Calculated properties

r²SCAN gives HfPd2Cu (P4/mmm) a density of states within about 0.4 eV of the Fermi level of 0.773 states/eV per atom.